r2SCAN predicts that LaYSc2O6 (010) (Pmn21) (11.5 Å thick film) has an electron affinity (EA) of 1.72 eV. PBEsol gives a 2D sheet of CuV2F12 an electron affinity (EA) of 7.30 eV.